First-principles data

formula, symmetry, case, method, "d_min(Cd–As), q = 0 [Å]", displacement of Cd from the lattice site in charge state 0 [Å]
ordered AlSb0.125As0.875, F-43m, "Cd on the Al site, ordered alloy, 16e site, first shell of 3 As and 1 Sb atoms, mean neighbour distance 2.49 Å", DFT (r2SCAN), 2.52, 0.32